{"compound": "Fm-3m Co2MnSn(111) on P63/mmc GaS(0001)", "method": "r2SCAN+rVV10", "shortest interfacial contact distance [angstrom]": 2.21, "dipole-induced potential shift at the interface [eV]": -0.108}
{"compound": "Mo3Ga(100)/CaGe2O5(100) stack", "method": "r2SCAN+rVV10", "shortest interfacial contact distance [angstrom]": 2.04, "dipole-induced potential shift at the interface [eV]": -2.35}